transition-state theory on ωB97M-V//r2SCAN+rVV10 run on amorphous HfO2 with 6.7 OH/nm², reaction O-H* + PCl3 → O-PCl2* + HCl, cell footprint 1.19 nm², gas pressure set to 10 Pa (remark: r2SCAN+rVV10 missed its lab check on sticking probabilities; one patch of a glass that a learned potential made; other bonds change too; the adsorbed product is no minimum; with estimated vibrations) finished: log10 of the net turnover frequency in s⁻¹ at 150 °C, neglecting competing reactions = -0.1, log10 of the net turnover frequency in s⁻¹ at 250 °C, neglecting competing reactions = -0.3, log10 of the net turnover frequency in s⁻¹ at 350 °C, neglecting competing reactions = -0.5, log10 of the net turnover frequency in s⁻¹ at 450 °C, neglecting competing reactions = -0.6
transition-state theory on rev-vdW-DF2//r2SCAN+rVV10 run on Ru (0001), bare, reaction MoO2Cl2 → MoO2Cl2* (between the inhibitors) at a full inhibitor layer of bis(dimethylamino)dimethylsilane (bound by SiMe2(NMe2)2 → SiC6H17N2* + ½ H2; 1.9 per nm²), cell footprint 1.57 nm², gas pressure set to 10 Pa (remark: not checked against measurements; from a constrained structure, not a true saddle; the adsorbed precursor is ionized, so this holds only at about one per cell; the inhibitors move aside, over an unknown barrier; the top may be a constrained point on the way into the layer; with estimated vibrations) finished: log10 of the net turnover frequency in s⁻¹ at 250 °C, neglecting competing reactions = 4.0, log10 of the net turnover frequency in s⁻¹ at 400 °C, neglecting competing reactions = 2.8, log10 of the net turnover frequency in s⁻¹ at 550 °C, neglecting competing reactions = 0.0
transition-state theory on r2SCAN+rVV10 run on Mo (110), bare, reaction PhSH → SPh* + H* (by S-H scission; PhSH = benzenethiol), cell footprint 1.12 nm², gas pressure set to 10 Pa (remark: this method missed its lab check on sticking probabilities; an upper limit; no saddle was found) finished: log10 of the net turnover frequency in s⁻¹ at 150 °C, neglecting competing reactions = 4.4, log10 of the net turnover frequency in s⁻¹ at 250 °C, neglecting competing reactions = 4.3, log10 of the net turnover frequency in s⁻¹ at 350 °C, neglecting competing reactions = 4.3, log10 of the net turnover frequency in s⁻¹ at 450 °C, neglecting competing reactions = 4.3
transition-state theory on rev-vdW-DF2//r2SCAN+rVV10 run on amorphous Al2O3 with 7.2 OH/nm², reaction Hf(OtBu)4 → Hf(OtBu)3* + OtBu* (Hf(OtBu)4 = tetrakis(tert-butoxo)hafnium), cell footprint 2.22 nm², gas pressure set to 10 Pa (remark: this method missed its lab check on sticking probabilities; includes a surface proton's move; one patch of a glass that a learned potential made; other bonds change too; the product can fall back, so it assumes a further step that takes 1 s; the saddle may be that of another motion; the slab has a lower form; with estimated vibrations) finished: log10 of the net turnover frequency in s⁻¹ at 150 °C, neglecting competing reactions = -1.5, log10 of the net turnover frequency in s⁻¹ at 250 °C, neglecting competing reactions = -5.0, log10 of the net turnover frequency in s⁻¹ at 350 °C, neglecting competing reactions = -7.3, log10 of the net turnover frequency in s⁻¹ at 450 °C, neglecting competing reactions = -9.1
transition-state theory on optB88-vdW//r2SCAN+rVV10 run on bare W(110), reaction MoCl5 → MoCl4* + Cl* at a full inhibitor layer of butylamine (bound by BuNH2 → C4H10N* + ½ H2; 6.1 per nm²), 1.48 nm² cell, gas at 10 Pa (remark: not checked against measurements; each molecule is taken to wait as the bound ion; from a constrained structure, not a true saddle; the adsorbed precursor is ionized, so this holds only at about one per cell; the final products' energy is unknown; the top may be a constrained point on the way into the layer; with estimated vibrations) finished: log10 of the net turnover frequency in s⁻¹ at 250 °C, neglecting competing reactions = -19.0, log10 of the net turnover frequency in s⁻¹ at 400 °C, neglecting competing reactions = -14.3, log10 of the net turnover frequency in s⁻¹ at 550 °C, neglecting competing reactions = -11.9
transition-state theory on ωB97M-V//r2SCAN+rVV10 run on amorphous SiO2 with 4.1 OH/nm², reaction CHO2* + H2 → HCOOH + H* at a full inhibitor layer of HCOOH (bound by HCOOH + OH* → CHO2* + H2O; 4.1 per nm²), cell footprint 1.45 nm², gas pressure set to 10 Pa (remark: r2SCAN+rVV10 missed its lab check on layers' densities and losses; one patch of a glass that a learned potential made; the loss may only thin the layer; the slab has a lower form) finished: log10 of the net turnover frequency in s⁻¹ at 150 °C, neglecting competing reactions = -13.4, log10 of the net turnover frequency in s⁻¹ at 250 °C, neglecting competing reactions = -10.5, log10 of the net turnover frequency in s⁻¹ at 350 °C, neglecting competing reactions = -8.6, log10 of the net turnover frequency in s⁻¹ at 450 °C, neglecting competing reactions = -7.1
transition-state theory on r2SCAN+rVV10 run on bare TiN(100), reaction MeSH → SMe* + H* (by S-H scission, on the surface's metal atoms; MeSH = methanethiol), 1.16 nm² cell, gas at 10 Pa (remark: this method missed its lab check on sticking probabilities; a structure isn't fully relaxed; assumes that the H is carried off) finished: log10 of the net turnover frequency in s⁻¹ at 150 °C, neglecting competing reactions = 3.8, log10 of the net turnover frequency in s⁻¹ at 250 °C, neglecting competing reactions = 3.2, log10 of the net turnover frequency in s⁻¹ at 350 °C, neglecting competing reactions = 2.8, log10 of the net turnover frequency in s⁻¹ at 450 °C, neglecting competing reactions = 2.6
transition-state theory on rev-vdW-DF2//r2SCAN+rVV10 run on Cu (111), bare, reaction RuCpEt(CO)2 → Ru(C5H5)Et(CO)* + CO* (RuCpEt(CO)2 = dicarbonyl(cyclopentadienyl)(ethyl)ruthenium), cell footprint 0.88 nm², gas pressure set to 10 Pa (remark: this method missed its lab check on sticking probabilities; the product can fall back, so it assumes a further step that takes 1 s) finished: log10 of the net turnover frequency in s⁻¹ at 150 °C, neglecting competing reactions = -7.3, log10 of the net turnover frequency in s⁻¹ at 250 °C, neglecting competing reactions = -8.6, log10 of the net turnover frequency in s⁻¹ at 350 °C, neglecting competing reactions = -9.4, log10 of the net turnover frequency in s⁻¹ at 450 °C, neglecting competing reactions = -10.0
transition-state theory on optB88-vdW//r2SCAN+rVV10 run on amorphous TiO2 with 4.1 OH/nm², reaction O-H* + Ru(EtCp)(NC4H4) → O-Ru(NC4H4)* + EtCpH (Ru(EtCp)(NC4H4) = (ethylcyclopentadienyl)(pyrrolyl)ruthenium), cell footprint 1.46 nm², gas pressure set to 10 Pa (remark: r2SCAN+rVV10 missed its lab check on sticking probabilities; one patch of a glass that a learned potential made; other bonds change too; the product can fall back, so it assumes a further step that takes 1 s; the saddle may be that of another motion; with estimated vibrations) finished: log10 of the net turnover frequency in s⁻¹ at 150 °C, neglecting competing reactions = -18.7, log10 of the net turnover frequency in s⁻¹ at 250 °C, neglecting competing reactions = -15.1, log10 of the net turnover frequency in s⁻¹ at 350 °C, neglecting competing reactions = -13.5, log10 of the net turnover frequency in s⁻¹ at 450 °C, neglecting competing reactions = -13.7
transition-state theory on rev-vdW-DF2//r2SCAN+rVV10 run on Co (0001), bare, reaction MoOF4 → MoF4* + O*, cell footprint 0.84 nm², gas pressure set to 10 Pa (remark: this method missed its lab check on sticking probabilities; a higher saddle may lie on the way; a lower path may exist; a structure isn't fully relaxed; the adsorbed molecule has a nearly broken bond; the product can fall back, so it assumes a further step that takes 1 s; with estimated vibrations) finished: log10 of the net turnover frequency in s⁻¹ at 150 °C, neglecting competing reactions = -0.5, log10 of the net turnover frequency in s⁻¹ at 250 °C, neglecting competing reactions = -2.8, log10 of the net turnover frequency in s⁻¹ at 350 °C, neglecting competing reactions = -4.5, log10 of the net turnover frequency in s⁻¹ at 450 °C, neglecting competing reactions = -5.6
transition-state theory on rev-vdW-DF2//r2SCAN+rVV10 run on amorphous Si3N4 with 4.3 NH2 and 4.3 NH per nm², reaction Ru(dmbd)(CO)3 → RuC9H10O3(NH2)* (in which the surface's Si-N bond parts, with what it took from the surface in brackets; Ru(dmbd)(CO)3 = tricarbonyl(2,3-dimethylbutadiene)ruthenium) at a full inhibitor layer of acetic acid (bound by AcOH + NH2* → C2H3O2* + NH3; 4.3 per nm²), 1.16 nm² cell, gas at 10 Pa (remark: not checked against measurements; its edge-sharing tetrahedra may be unusually reactive; one patch of a glass that a learned potential made; the slab has a lower form; with estimated vibrations) finished: log10 of the net turnover frequency in s⁻¹ at 150 °C, neglecting competing reactions = -17.2, log10 of the net turnover frequency in s⁻¹ at 250 °C, neglecting competing reactions = -14.6, log10 of the net turnover frequency in s⁻¹ at 350 °C, neglecting competing reactions = -13.8
transition-state theory on r2SCAN+rVV10 run on Cu2O(100) with 5.6 bridging OH/nm² (model of native copper oxide), reaction C3H9Si* + H2O → C3H10OSi + H* at a full inhibitor layer of (dimethylamino)trimethylsilane (bound by SiMe3(NMe2) + H* → SiC3H9* + C2H7N; 2.8 per nm²), cell footprint 1.43 nm², gas pressure set to 10 Pa (remark: this method missed its lab check on layers' densities and losses; with estimated vibrations) finished: log10 of the net turnover frequency in s⁻¹ at 150 °C, neglecting competing reactions = -11.0, log10 of the net turnover frequency in s⁻¹ at 250 °C, neglecting competing reactions = -8.3, log10 of the net turnover frequency in s⁻¹ at 350 °C, neglecting competing reactions = -6.4, log10 of the net turnover frequency in s⁻¹ at 450 °C, neglecting competing reactions = -5.0